crystal; space group; case; method; result
CuPt-ordered Ga2AsSb; R3m; Ge substituting for As, 1 in 7; r²SCAN; "lattice constant a 4.161 Å; lattice constant c 20.61 Å; mean distance from the doped site to its 4 nearest neighbours 2.456 Å; change in volume per atom -0.217 %"
B2 ZnAu; -; In_Au, 12.5% In substitution; r²SCAN; "lattice constant a 3.178 Å; mean distance from the doped site to its 8 nearest neighbours 2.843 Å; change in volume per atom 2.559 %"